{"compound": "CuScCaS2Te", "space_group": "Cmcm, #63", "method": "DFT-HSE06", "calculated largest Eg near the Fermi energy [eV]": 0.848, "calculated HOMO-LUMO energy gap ΔEHL [eV]": 0.848}
{"compound": "Ga7P3As2Sb2", "space_group": "P1, #1", "system": "neutral Ga-site vacancy (site 1 of 7), 28-atom cell", "method": "r²SCAN+D3(BJ)-ATM+SOC", "calculated largest Eg near the Fermi energy [eV]": 0.659, "calculated HOMO-LUMO energy gap ΔEHL [eV]": 0.000}